DFT results

## rhombohedral Bi2RuAlO6 [No. 148]
PBEsol results
volume: 11 Å³/atom